[GGA-PBEsol] MgZn2P2 (space group P-3m1), (11-20) surface, 5.9 Å film: theoretical energy gap = 0.57 eV
[HSE06 hybrid DFT] ZrMoSi (space group Pnma), (100) surface, 13.9 Å film: theoretical energy gap = 0.00 eV
[HSEsol] Sn3Ge2C3 (space group R3m, no. 160): theoretical energy gap = 0.00 eV
[HSE06 hybrid DFT] FePt2Ga (space group I4/mmm): theoretical energy gap = 0.00 eV
[HISS] YRh2GaSi(100) surface (space group P4/nmm, no. 129), 6.1 Å thick: theoretical energy gap = 0.00 eV
[HSE06 hybrid DFT] ZrZn3(0001) surface (space group P63/mmc, no. 194), 10.8 Å thick: theoretical energy gap = 0.00 eV
[PBEsol+DMFT] Ta2V2CrMn (space group P4mm, no. 99): theoretical energy gap = 0.00 eV
[HSE06 hybrid DFT] Ag4TeO5 (space group I4/m), (100) surface, 12.4 Å film (remark: doubtful): theoretical energy gap = 0.24 eV
[HSE06 hybrid DFT] Cu7Ge (space group Immm, no. 71): theoretical energy gap = 0.00 eV
[DFT-LDA] CaMg3Mo4O16 (space group C2, no. 5): theoretical energy gap = 2.53 eV
[r²SCAN+D3(BJ)] K2HOCl (space group P21/m): theoretical energy gap = 4.59 eV
[HISS] LaPdIn4 (space group Cmcm), (110) surface, 13.2 Å film: theoretical energy gap = 0.00 eV
[HSE06 hybrid DFT] Si2C(110) surface (space group I41/amd, no. 141), 4.6 Å thick: theoretical energy gap = 0.45 eV
[HSE06 hybrid DFT] ScPt2In, (110) film, about 9 Å thick: theoretical energy gap = 0.00 eV
[r²SCAN+D3(BJ)] ordered MoS1.5Te0.5 (space group C2/m, no. 12), 2D sheet, 2L: theoretical energy gap = 1.24 eV
[HSE03] Sn2Se3 (space group Pnma), (010) surface, 6.0 Å film (remark: doubtful: the cells may differ in a second way, such as a distortion that only some of them made, so their differences needn't come from the stated change): theoretical energy gap = 1.85 eV